First-principles data

Formula; System; Functional; Remark; Removal energy of the most easily removed site found, with surface species providing any ligands [eV]
initially bare Cu(111), after adsorbing 18.2 N per nm²; removal of one surface atom as Cu(g), 0.66 nm² cell; r2SCAN+rVV10; "not checked against measurements; a rebuilt layer, which a real surface needn't reach; an upper bound"; 3.98
initially bare cubic TaN(100), after replacing 7.8 N per nm² by O; removal of one surface atom as TaO2(g), 0.77 nm² cell; rev-vdW-DF2//r2SCAN+rVV10; "not checked against measurements; a rebuilt layer, which a real surface needn't reach; an upper bound; the starting surface has a lower form"; 9.01
H adsorbed on clean TiN(100), coverage 16.8 nm⁻²; removal of one surface atom as NH3(g), 0.71 nm² cell; RPBE//r2SCAN+rVV10; "not checked against measurements; a rebuilt layer, which a real surface needn't reach; an upper bound"; 0.85
initially bare NiSi(010), in the setting Pnma, whose b is the shortest axis, after adsorbing 3.5 Cl per nm²; removal of one surface atom as NiCl2(g), 1.13 nm² cell; rev-vdW-DF2//r2SCAN+rVV10; "not checked against measurements; an upper bound; the starting surface has a lower form"; 4.96
α-quartz SiO2(0001), geminal silanol coverage 9.7 nm⁻², after F replacement of 9.7 nm⁻² OH; removal of one surface atom as SiF4(g), 1.44 nm² cell; r2SCAN+rVV10; "not checked against measurements; an upper bound"; 6.14
initially bare a-InGaZnO4 with 6.0 HBr adsorbed per nm²; removal of one surface atom as ZnBr2(g), 1.16 nm² cell; HSE06//r2SCAN+rVV10; "not checked against measurements; a rebuilt layer, which a real surface needn't reach; an upper bound; one patch of a glass that a learned potential made"; 1.32
4H-SiC(0001) slab with each top Si singly terminated by OH, after one-for-one replacement of OH with Cl to a coverage of 3.1 Cl/nm²; removal of one surface atom as SiCl(g), 0.98 nm² cell; r2SCAN+rVV10; "not checked against measurements; an upper bound; on the hexagonally stacked one of this polytype's two terraces; the starting surface has a lower form"; 9.23
H adsorbed on clean InP(110), coverage 10.9 nm⁻²; removal of one surface atom as PH3(g), 1.47 nm² cell; HSE06//r2SCAN+rVV10; "not checked against measurements; a rebuilt layer, which a real surface needn't reach; an upper bound"; 0.72